First-principles data

When BaSrCu2TeSeF2 [P4/nmm] is calculated with DFT-HSE06, the magnetic moment is 0.0 μB per atom.
We ran DFT-r2SCAN on Ca$_3$AsTe [I4/mmm] and found that its magnetic moment is 0.0 μB per atom.
When V$_7$CrBa$_{16}$F$_{48}$ [P$\bar{1}$] is calculated with r2SCAN+U (remark: the magnetic order is undecided), the magnetic moment is 0.0 μB per atom.
When Al$_2$InBO$_6$ [Pnma] is calculated with DFT-r2SCAN, the magnetic moment is 0.0 μB per atom.
When Co$_2$CuO$_4$H [P321] is calculated with r2SCAN+U, the magnetic moment is 0.0 μB per atom.
When Co$_3$NiGe$_6$Te$_6$ [R$\bar{3}$] is calculated with DFT-r2SCAN (remark: the magnetic order is undecided), the magnetic moment is 0.1 μB per atom.
We ran r2SCAN+U+rVV10 on Cr$_3$Fe$_2$O$_{12}$ [P2$_1$/c] and found that its magnetic moment is 0.0 μB per atom.
When W$_2$B$_3$ [Pnma] is calculated with DFT-r2SCAN, the magnetic moment is 0.0 μB per atom.
When MoPb$_{12}$KS$_{14}$ [P1] is calculated with r2SCAN+rVV10 (remark: the magnetic order is undecided), the magnetic moment is 0.1 μB per atom.
We ran DFT-r2SCAN on ZrOs$_2$Si [Fm$\bar{3}$m] and found that its magnetic moment is 0.0 μB per atom.
We ran DFT-r2SCAN on ScCu$_2$YS$_4$ [Pm] and found that its magnetic moment is 0.0 μB per atom.
We ran HSEsol on Zn$_{16}$Ge$_{15}$Sb$_{32}$Te [P$\bar{4}$] and found that its magnetic moment is 0.0 μB per atom.
When TaHfN$_2$ [P6$_3$/mmc] is calculated with DFT-r2SCAN, the magnetic moment is 0.0 μB per atom.
We ran DFT-r2SCAN on CuCa$_2$Si$_3$ [P6/mmm] and found that its magnetic moment is 0.0 μB per atom.
When VTaO$_3$ [R3c] is calculated with DFT-r2SCAN, the magnetic moment is 0.4 μB per atom.
When Rh2Ti2V2N3 [P-3m1] is calculated with OFR2, the magnetic moment is 0.0 μB per atom.
When Ta$_3$SnCu$_3$O$_{11}$ [R$\bar{3}$c] is calculated with r2SCAN+U, the magnetic moment is 0.0 μB per atom.
We ran DFT-r2SCAN on In$_2$Zr$_6$Mg$_2$Na$_2$N$_3$ [P$\bar{3}$m1] and found that its magnetic moment is 0.0 μB per atom.
When Mo$_5$Fe$_4$CoSr$_{10}$O$_{30}$ [P$\bar{1}$] is calculated with r2SCAN+U, the magnetic moment is 0.0 μB per atom.
We ran DFT-r2SCAN on Al$_2$Ni$_{10}$Y$_5$ [Imm2] and found that its magnetic moment is 0.0 μB per atom.
We ran r2SCAN+rVV10 on Mo$_2$Sb$_2$O$_{11}$ [R32] and found that its magnetic moment is 0.0 μB per atom.
We ran r2SCAN+U+rVV10 on MoB$_2$O$_6$ [Pmn2$_1$] and found that its magnetic moment is 0.0 μB per atom.
When Zr4Pt4In3Te [P-43m] is calculated with DFT-r2SCAN, the magnetic moment is 0.0 μB per atom.
We ran DFT-r2SCAN on V$_8$Y$_7$O$_{24}$ [Cm] and found that its magnetic moment is 0.3 μB per atom.
We ran DFT-HSE06 on double perovskite RuLa$_2$LiO$_6$ and found that its magnetic moment is 0.0 μB per atom.
When TiMnO$_4$ [P4/m] is calculated with r2SCAN+U, the magnetic moment is 0.0 μB per atom.
When NbHfN$_2$ [R$\bar{3}$m] is calculated with DFT-PBEsol, the magnetic moment is 0.0 μB per atom.
We ran rev-vdW-DF2 on Li$_2$Cs$_3$GeAsP$_2$ [C2/m] and found that its magnetic moment is 0.0 μB per atom.
We ran r2SCAN+U on Al$_3$FeAc$_4$O$_{12}$ [Im$\bar{3}$m] and found that its magnetic moment is 0.0 μB per atom.
We ran DFT-PBEsol on Be$_2$Pt$_3$La [P6/mmm] and found that its magnetic moment is 0.0 μB per atom.
We ran DFT-r2SCAN on Li3As4O12 [P-1] (remark: the magnetic order is undecided) and found that its magnetic moment is 0.1 μB per atom.
When SnCd$_{15}$Hg$_8$Se$_8$S$_{16}$ [P1] is calculated with r2SCAN+rVV10, the magnetic moment is 0.0 μB per atom.